Simulation summary

Task: estimate the LDA result for Na2PbSe2O8 (R-3m, no. 166).
Answer: formation energy per atom -1.23 eV per atom

Task: estimate the r²SCAN result for AgBr3 (R-3m, no. 166).
Answer: formation energy per atom -0.36 eV per atom